Computed values

Formula  Symmetry  System  Method  Result
Ca2Pd2Cu  -  film with its surfaces parallel to the (100) planes, about 7 Å thick, orientation given in the ordered crystal's axes, with barium in place of the outermost calcium  HSE06  calculated E_gap 0.00 eV
Hf2TaS4Se2  P3m1  -  r2SCAN+rVV10  density of states within about 0.4 eV of the Fermi energy 0.259 states/eV per atom
tetragonal SrAu2Al2(1 0 0) slab  P4/nmm, no. 129  film 6.7 angstroms in thickness  WC  work function Φ 3.22 eV
PdTeI2  P21/m  sheet, 1 layer  rev-vdW-DF2  E_vac − E_VBM 5.91 eV
1T-PdSe2(11-20) slab  -  film 3.8 angstroms in thickness  rMGGAC  density of states within about 0.2 eV of the Fermi energy 0.413 states/eV per atom
orthorhombic BaCaZnAs2  Cmc21, no. 36  -  HSE06  calculated smallest valence-to-conduction band gap at the same k-point 1.313 eV
rhombohedral ZrTaCoNi3  R3m, no. 160  -  EAM (force field)  average volume per atom 13.1 Å^3/atom
orthorhombic Sr2Au5Al5  Pmmm, no. 47  substitutional Cu on the Au site (Cu_Au) (next to 6 Al), sublattice concentration 1/10  r²SCAN  substitution energy E_sub 0.76 eV